DFT results

[BEEF-vdW on rev-vdW-DF2 geometries] clean W(110), ordered monolayer of the phosphonic acid C11H25O3P (R-PO(OH)2 → RPO3H* + ½ H2, R = undecyl), molecular coverage 4.04 nm⁻², 2 per periodic cell (remark: not checked against measurements): SAM formation energy per molecule vs the unfunctionalized surface and gas-phase precursor (negative if exothermic) = -2.90 eV, work function Φ of the uncoated substrate = 5.07 eV
[DFT-r2SCAN] ZrN (Fm-3m), Li migration by the vacancy mechanism, on Zr's site, paired with a vacancy of Zr (remark: not checked against measurements): impurity–vacancy binding energy (positive if attractive) = -0.03 eV
[PBE0-D3(BJ)//ωB97X-D3(BJ)] dissociation of LaI2(OH) into LaI(OH) and I in the gas phase (remark: not checked against measurements): bond cleavage energy at 0 K = 3.90 eV
[r2SCAN+rVV10] MoOCl4 on hydroxylated α-cristobalite SiO2(101) with 4.9 Q3 silanols per nm², associative (non-dissociative) adsorption at 0.61 nm⁻² (remark: this method missed its lab check): adsorption energy (negative if bound) = -0.94 eV
[DFT-PBEsol] aluminum on Mo sites in the tetragonal MoSi2(110) / Ti-terminated TiN(111) coincidence interface, Γ = 1/0.71 atoms/nm², 4:9 interface supercell, twisted by 0.1°, TiN lattice strained 0.9% and 0.6% (remark: not checked against measurements; an idealized interface, with no sites tried inside the TiN): E_seg at the most stable segregation site, relative to a substitutional site in bulk MoSi2 (negative if bound) = -2.29 eV
[PBE0-D3(BJ)//ωB97X-D3(BJ)] gas-phase dissociative electron attachment e⁻ + Mo(CO)(CNMe) → Mo(CO) + CNMe⁻ (as loosely held pieces), CNMe: methyl isocyanide (remark: not checked against measurements; a ground state's spin is unsure): Eth (thermochemical, 0 K) = 2.17 eV
[r2SCAN + Landauer transport] Cl at the asymmetric 52.2° grain boundary (3 -4 0)/(2 -11 10) (Σ75) in fcc Cu, lowest arrangement found, 2.09 solute atoms per nm² (remark: this method missed its lab check on pure metals' clean boundaries; the solute changed the boundary's structure): solute-induced increase in specific grain boundary resistance = 0.234 fΩ m², specific resistance (resistance × area) = 0.430 fΩ m², mean electron reflectance = 33.4 %, Landauer G/A = 0.7775 ×10¹⁵ S/m²
[HSE06 (partly with r2SCAN force constants) + T-matrix and Boltzmann transport] wurtzite ZnO (P63mc), Nb on Zn's site, charge +3, no free-carrier scattering, averaged over directions (remark: the same calculation in r2SCAN missed its lab check on dopants that give free carriers; the defect's scattering is probably a little low; the change in the bonds probably reaches beyond the atoms calculated): number density of defects degrading the 300 K lattice thermal conductivity by 10% = 6.3e+18 cm⁻³, number density of defects degrading the 300 K lattice thermal conductivity by 50% = 1.1e+20 cm⁻³
[PBE0-D3(BJ)] gas-phase reaction Zr(NHMe)4 → ZrH(NHMe)3 + HN=CH2 (remark: not checked against measurements): ΔH_298K for the reaction = 211.3 kJ mol⁻¹, ΔS of reaction at T = 298 K and p = 1 bar = 148 J/(mol K)
[DFT (LDA)] (Mg, Zr)-codoped w-AlN with Mg on 8.33% and Zr on 8.33% of cation sites, (0001) film, εxx = εyy = -3%, single SQS cell (Al40Mg4Zr4N48) (remark: not checked against measurements): unit-cell dimension a = 3.063 Å, c-axis lattice constant = 5.080 Å
[dielectric-dependent r2SCAN hybrid on r2SCAN geometries] GaAs (F-43m), Zn_i at the 90° Ga-core Shockley partial, Burgers vector 1/6⟨112⟩, line along ⟨110⟩, glide plane (111), core structure: glide set, with the double-period reconstruction, one defect per 16.0 Å of line (remark: the same calculation in r2SCAN missed its lab check in Si; includes the potential of a charged line, which depends on the cell): binding energy to the dislocation in charge state +2 (positive = attractive) = 1.50 eV
[DFT-r2SCAN] Mn segregated to the coincidence interface between Cu(001) and TiN(001), substitutional solute on the Cu sublattice at 1.3 Å from the interfacial plane, 0.83 nm² per solute, 13:9 supercell matching, rotation 33.7°, in-plane strain in TiN of 1.5% and 1.5% (remark: not checked against measurements; an idealized interface, with no sites tried inside the TiN): impurity segregation energy with respect to the substitutional position in bulk Cu (negative = attractive) = -0.31 eV
[DFT-r2SCAN] antipolar Pbca phase of ZrO2 with Ga and Ta substituted on 6.25% and 6.25% of the cation sites, respectively, zero pressure, one Zr28Ga2Ta2O64 SQS (remark: not checked against measurements): E − E_Pca2_1 = 10.1 meV per formula unit
[harmonic transition-state theory on r2SCAN+rVV10//rev-vdW-DF2] reaction TiCl4* + SiCl3* → TiCl3* + SiCl4* on Si-terminated C49-TiSi2(021) (axes a < c < b) (remark: the same calculation in rev-vdW-DF2 missed its lab check on barriers; the surface itself rearranges; the path may rise further; only an estimate, as no saddle converged; further bonds break past the saddle): log10 of the reverse rate constant in s⁻¹ at 300 °C, per site at unit coverages = 11.1
[DD-r2SCAN] monoclinic ZrO2 (P21/c), interstitial H, in its lowest form at each charge (remark: not checked against measurements): relaxation volume in charge state +1 with the Fermi level at the valence band maximum = -0.8 Å^3, relaxation volume (charge state +1, electron reservoir at the CBM) = -0.5 Å^3, sensitivity of the defect formation energy to biaxial tensile strain in the (001) plane, charge state +1, electron chemical potential at the VBM = -31 meV/%, slope of defect formation energy vs. tensile strain, uniaxial stress along [100], charge +1, Fermi level at the valence band edge = 34 meV/%
[DFT-PBEsol] polar Pca2₁ ZrO2 containing K on 6.25% of cation sites together with compensating O-site vacancies on 4.69% of O sites, zero pressure, one Zr30K2O61 SQS (remark: not checked against measurements; a more distorted form of the stress-free polar phase is lower): mean electronic dielectric constant = 5.31
[PBEsol ΔSCF on r2SCAN+rVV10 geometries] RuAl(110) (clean surface), C atom (in C10H9Co2O4; bonded to 2 C and 2 Co) of reacted dicobalt hexacarbonyl tert-butylacetylene (split into C10H9Co2O4 (on Al and Ru), 2 × CO (on Ru) and H (on Ru)), 1.00 nm⁻² coverage (remark: its lab check passed, but had no case like this; other products may be lower): C 1s binding energy (referenced to the Fermi level, calibrated to one measured line) = 283.70 eV
[r2SCAN ΔSCF] HfSiO4 (I4_1/amd), N at the O position neighboring N at the O position, charge 0, atom: Hf with 2 N at 2.06 to 2.23 Å and 6 O at 2.08 to 2.40 Å, 2.1 Å from the defect (remark: such values missed their lab check, which had only other elements; the frozen core may make Hf's shifts 10 to 20% too large): ΔBE(Hf 4f) vs. defect-free bulk = -0.97 eV, initial-state component of the hafnium 4f XPS chemical shift, referenced to the defect-free host = -0.83 eV, final-state relaxation contribution to the Hf 4f BE shift from the perfect-lattice value = -0.14 eV
[rev-vdW-DF2] Ti(CH3NCH2)(N(CH3)2)2Cp adsorbed on Si-terminated TiSi(210) (axes b < c < a) (remark: some starts fell apart, so it may be short-lived): d_max(C-C) within the adsorbate = 1.42 Å
[DD-PBE0 on HSE06 geometries] monoclinic HfO2 (P2_1/c), Cu at the Hf position, charge +1, spin 1, about C1 symmetry, nucleus: O with 1 Cu at 1.84 Å and 2 Hf at 2.32 to 2.41 Å, with the most spin (remark: a lower, rearranged state exists; the ground state is unsure): isotropic ¹⁷O hyperfine constant A_iso = -30.1 MHz, ¹⁷O anisotropic HFCC A_aniso (A∥ = A_iso + 2A_aniso) = -62.3 MHz, ¹⁷O NQCC = -12.1 MHz, spin density integrated over the atom's Voronoi cell = 0.878 electrons
[RPBE on r2SCAN+rVV10 geometries] single Ca atom on freestanding 1H-phase WS2 monolayer with two S vacancies on opposite faces at nearest sites (remark: not checked against measurements): penetration barrier through the sheet from the landing site = 7.57 eV
[DFT-r2SCAN] polar orthorhombic (Pca21) Hf0.5Zr0.5O2 with Cr on 18.8% of the cation sites and compensating vacancies on 4.69% of the O sites, stress-free, one quasi-random Hf13Zr13Cr6O61 cell (remark: not checked against measurements): computed VBM–CBM gap (counting any defect levels) = 1.99 eV
[r2SCAN+rVV10//rev-vdW-DF2] Ti(cyclo[CCHCHCHCHCH]) adsorbed on Si/Ti-terminated Ti5Si3(0001) (remark: the same calculation in rev-vdW-DF2 missed its lab check; run without spin, with rev-vdW-DF2's change with spin added; the program warned about an electronic state): E_f [reference phases: Ti(s), CH4(g), H2(g)] = 5.47 eV
[transition-state theory on r2SCAN+rVV10 with PBEsol's prefactor] single adsorbed Ru atom at a B step on Ru(0001) with a triangular microfacet and an ordered Ag in every third edge site (remark: this method missed its lab check on barriers; the adatom is metastable, as it's lower once it enters or rearranges the surface; the program warned about an electronic state; functionals disagree on its spin; the slab's magnetism may be an artefact; the added element's arrangement is assumed): rate constant k(25 °C) per path for descent of the step by hopping = 0.00013 s⁻¹, rate constant k(100 °C) per path for descent of the step by hopping = 0.25 s⁻¹, rate constant k(250 °C) per path for descent of the step by hopping = 1400 s⁻¹, rate constant k(400 °C) per path for descent of the step by hopping = 170000 s⁻¹